Calculated properties

Formula & Symmetry & Functional & Remark & ΔE_mix vs. P63/mmc La2Sn and P63/mmc Ca2Sn [meV per atom] \\
\hline
Ca3LaSn2 & No. 164 & PET-MAD-S 1.6 (machine-learned potential) & doubtful: the cell and its end members may not have kept one structure & 30.06 \\